Computed values

With PBEsol, we obtain for LaCo (space group Cmcm) a cell volume per atom of 21.5 Å3/atom.
Calculations on Ba2AlTaO6 (space group P4/mmm) with HISS yield a calculated E_g^dir of 3.508 eV.
With BEEF-vdW, we obtain for L21 TiFe2Si (remark: without LO-TO splitting) a maximum zone-center phonon frequency (no LO-TO splitting) of 338 cm⁻¹.
Calculations on PbGa2S2Se2 (space group Cccm) with optB88-vdW yield a cell volume per atom of 26.2 Å3/atom.
Calculations on V3GaO8 (space group Cm) with r2SCAN yield a maximum spin magnetic moment on a single atom of 0.768 μB.
With HSE06, we obtain for Ni2Ga2Pb (space group P-3m1) a calculated E_g of 0.00 eV.
Calculations on CdSc4Zr (space group P4/mmm) with HISS yield a D(E) averaged from about 0.4 eV below to about 0.4 eV above E_F of 0.959 states/eV per atom.
Calculations on Sc4SbTe4 (space group C2/m) (uniaxial [001] strain of -1%) with LDA yield a D(E) averaged from about 0.2 eV below to about 0.2 eV above E_F of 0.316 states/eV per atom, an elastic strain energy of 0.547 meV/atom and a uniaxial stress σ (positive in tension) of -0.699 GPa.
Calculations on BiSb5As3Se3 (space group Cm) with PBEsol yield an alloy formation enthalpy from the R-3m parent compounds Bi2AsSe and Sb2AsSe of 2.737 meV/atom.
With r2SCAN, we obtain for BiYF6 (space group Fm-3m) a ρ_calc of 3.904 g/cc, an average nearest-neighbor distance of 2.187 Å, an a of 8.882 Å and an average distance from the Y site to its 6 nearest neighbors of 2.176 Å.
With AM05, we obtain for ordered Mg0.5Hg0.5S0.75Te0.25 (space group Cmmm) a D(E) averaged from about 0.2 eV below to about 0.2 eV above E_F of 0.222 states/eV per atom.
Calculations on C49 ZrSi2 (P = 6 GPa) with r2SCAN yield a longest Si–neighbour distance in the first coordination sphere of 2.931 Å and a relative change in volume ΔV/V_0 of -4.269 %.
Calculations on Nb6InSn (space group Pm-3) (uniaxial [001] strain of -2%) with PET-MAD-S 1.6 (machine-learned potential) yield an elastic strain energy of 3.893 meV/atom and a uniaxial stress σ (positive in tension) of -3.351 GPa.
Calculations on Mg3ScS4 (space group Cmmm) with N12 yield a D(E) averaged from about 0.2 eV below to about 0.2 eV above E_F of 0.335 states/eV per atom.
Calculations on CdSnS2 (space group P4/mmm) (on the lattice of CdPbS2) with PBEsol (remark: without LO-TO splitting) yield a maximum zone-center phonon frequency (no LO-TO splitting) of 175 cm⁻¹.
Calculations on CsGaH4 (space group F-43m) with GAM yield an E_f of -0.15 eV/atom.
With r2SCAN+SOC, we obtain for HfV3Al2C2 (space group P3m1) a D(E) averaged from about 0.2 eV below to about 0.2 eV above E_F of 0.504 states/eV per atom.
Calculations on ordered Hf0.5Ti0.5SeTe (space group P3m1) (+2% equibiaxial strain in (0001)) with rVV10 yield a D(E) averaged from about 0.2 eV below to about 0.2 eV above E_F of 0.365 states/eV per atom, an elastic strain energy of 5.761 meV/atom and a mean in-plane stress σ_∥ (positive = tensile) of 1.748 GPa.
Calculations on AgZrZn2 (space group Amm2) with LDA yield an E_f of -0.16 eV/atom.
Calculations on HfCu3S4 (space group P-43m) with PBEsol (remark: doubtful: the average over energy may be far from the value at the Fermi level itself, and can even change the other way) yield a D(E) averaged from about 0.2 eV below to about 0.2 eV above E_F of 0.955 states/eV per atom.
Calculations on BaWAs3 (space group C2/m) (P = 4.5 GPa) with r2SCAN yield a D(E) averaged from about 0.2 eV below to about 0.2 eV above E_F of 0.309 states/eV per atom.
Calculations on Ag3Si (space group Pmm2) with HSE06 yield an E_f of 0.21 eV/atom.
With HLE17, we obtain for Ga2Al4P3As3 (space group P3m1) an average electron effective mass of 0.17 m₀.
Calculations on Li2CaMgCl6 (space group R3) with HSE06 yield a calculated E_g of 7.09 eV.